Simulation summary

Crystal  Space group  Functional  Remark  Energy of mixing ΔE_mix (reference states: Y2NO and Y2CO, both in space group R-3m) [meV per atom]
Y6CN2O3  C2/m  AM05  doubtful: it includes the strain energy of another functional's geometry  -30.19